Simulation summary

- CsCl-type NdZn (111)/orthorhombic AlInN2 (100) [wurtzite (11-20)] junction, coincidence cell 2: r2SCAN+rVV10 (remark: this method failed a lab check: work of separation) work of separation 2.75 J/m^2
- Fm-3m AcH2(110) on P4mm PbTiO3(100): r2SCAN+rVV10 (remark: this method failed a lab check: work of separation) work of separation 2.28 J/m^2
- tetragonal Zr3GeO8 (101)/α-BiTaO4 (010) junction: r2SCAN+rVV10 work of separation 1.26 J/m^2, shortest interatomic distance across the interface 2.07 Å, interface dipole 0.787 eV
- R-3m RbDyS2(10-14) on R3m KNO3(11-20): r2SCAN+rVV10 work of separation 0.414 J/m^2, shortest interatomic distance across the interface 2.42 Å, interface dipole 0.531 eV
- I-4 ZnAl2Se4(100) on I4/mmm K2HgO2(001): r2SCAN+rVV10 with HSE06 band edges hole barrier from ZnAl2Se4 into K2HgO2 -2.47 eV, electron barrier from K2HgO2 into ZnAl2Se4 -2.53 eV
- SiSn (12.5% Sn)–silicon heterointerface on a (001) Si0.25Ge0.75 substrate: HSE06 with spin–orbit coupling electron barrier from Si0.875Sn0.125 into Si -0.284 eV, hole barrier from Si0.875Sn0.125 into Si 0.143 eV, computed band gap E_g of Si0.875Sn0.125 0.768 eV, computed band gap E_g of Si 0.627 eV
- hexagonal magnesium (0001)/α-Np (010) junction: r2SCAN+rVV10 work of separation 2.06 J/m^2, shortest interatomic distance across the interface 2.96 Å, Φ(Mg) − Φ(Np) 0.110 eV
- P-6m2 NbN(10-10) on Fm-3m CaO(100), fit 2: r2SCAN+rVV10 with HSE06 band edges (remark: this method failed a lab check: a barrier's change between two metals on one substrate) Φ_Bn 4.51 eV, Φ_Bp 0.806 eV
- fcc palladium (110)/chalcopyrite silver indium telluride (110) interface: r2SCAN+rVV10 with HSE06 band edges (remark: this method failed a lab check: a barrier's change between two metals on one substrate) Φ_Bn 0.229 eV, Φ_Bp 0.568 eV
- 1L-PtSTe/1L-ZrSSe: r2SCAN+rVV10 with HSE06 band edges (remark: unreliable, as it has next to no gap; this method failed a lab check: barrier for holes) hole barrier from ZrSSe into PtSTe -1.11 eV
- CaBe2Ge2-type GdIr2Si2: DFT-r2SCAN ρ 11.87 g/cm3, energy relative to the most stable decomposition products 33 meV/atom, E_coh per atom 6.64 eV per atom, DOS at the Fermi level 0.41 per eV per atom
- tetragonal germanium dioxide (100)/titanium dioxide (110) [P42/mnm] junction, coincidence cell 3: r2SCAN+rVV10 work of separation 0.399 J/m^2, shortest interatomic distance across the interface 2.02 Å, interface dipole 0.727 eV
- trigonal silicon nitride (10-10)/cubic potassium tantalate (110) junction: r2SCAN+rVV10 work of separation 2.92 J/m^2, shortest interatomic distance across the interface 1.66 Å, interface dipole 3.03 eV
- P63/mmc AlTi4N3(0001) on Fm-3m TaN(100): r2SCAN+rVV10 work of separation 3.87 J/m^2, shortest interatomic distance across the interface 2.01 Å, Φ(AlTi4N3) − Φ(TaN) 1.79 eV
- silver (111) in contact with titanium nitride (110): r2SCAN+rVV10 work of separation 1.94 J/m^2, effective work of adhesion min(W_sep, 2γ_metal) 1.94 J/m^2, contact angle 55.3 °, interface spacing 2.42 Å
- I4/mmm Pt2Si(100) on Fm-3m Ir(100), fit 4: r2SCAN+rVV10 work of separation 4.21 J/m^2, shortest interatomic distance across the interface 2.35 Å, Φ(Pt2Si) − Φ(Ir) -0.331 eV
- Pa-3 CoS2(100) on Ibam SiS2(010): r2SCAN+rVV10 shortest interatomic distance across the interface 2.81 Å, interface dipole 0.500 eV
- orthorhombic sodium tetrafluoroaluminate (010)/rhombohedral GST124 (0001) junction: r2SCAN+rVV10 work of separation 0.211 J/m^2, shortest interatomic distance across the interface 3.25 Å, interface dipole -0.0858 eV
- Fm-3m Au(100) on Fm-3m NaF(100): r2SCAN+rVV10 shortest interatomic distance across the interface 2.85 Å, interface dipole 0.736 eV
- cubic cobalt aluminide (110)/chalcopyrite copper aluminum ditelluride (110) interface: r2SCAN+rVV10 with HSE06 band edges (remark: this method failed a lab check: a barrier's change between two metals on one substrate) Φ_Bn 1.31 eV, Φ_Bp 0.803 eV
- molybdenum (110) in contact with N-terminated ditantalum nitride (0001): r2SCAN+rVV10 work of separation 4.08 J/m^2, effective work of adhesion min(W_sep, 2γ_metal) 4.08 J/m^2, contact angle 77.8 °, interface spacing 1.31 Å
- Fm-3m Li2O(111) on R-3m RbPrSe2(0001): r2SCAN+rVV10 with HSE06 band edges (remark: 4f levels left out) hole barrier from Li2O into RbPrSe2 -2.61 eV, electron barrier from RbPrSe2 into Li2O 1.54 eV
- foordite tin niobate (100)/Ruddlesden-Popper Ca3Ti2O7 (110) junction: r2SCAN+rVV10 work of separation 0.652 J/m^2, shortest interatomic distance across the interface 2.17 Å, interface dipole 0.533 eV
- HgCdS (18.75% Hg)–HgMgSe (18.75% Hg) heterointerface on a (001) InP substrate: HSE06 with spin–orbit coupling electron barrier from Hg0.1875Cd0.8125S into Hg0.1875Mg0.8125Se 0.739 eV, hole barrier from Hg0.1875Cd0.8125S into Hg0.1875Mg0.8125Se -0.0107 eV, computed band gap E_g of Hg0.1875Cd0.8125S 1.73 eV, computed band gap E_g of Hg0.1875Mg0.8125Se 2.46 eV